First-principles data

According to r2SCAN, TaFe3 in R3m has a ρλ figure of merit along the worst transport axis of 18.9 ×10⁻¹⁶ Ω m² and a spin polarisation of the current of -20 %.